DFT results

1. α-GaN: DFT (PBEsol) bulk modulus K 189 GPa [observed: bulk modulus 195 GPa (wurtzite)]
2. tetragonal LaAlY2Ag4 (space group P4/mmm, No. 123), 1/1 SL: PET-OMat-S (machine-learned potential) bulk modulus K 59 GPa
3. hexagonal Hf4AgHgN2 (space group P-6m2, No. 187), 1/1 SL: PET-OMAD-S (machine-learned potential) bulk modulus K 150 GPa
4. tetragonal K2TiCl5 (space group P4/mmm, No. 123): MACE-MPA-0 (machine-learned potential) bulk modulus K 15 GPa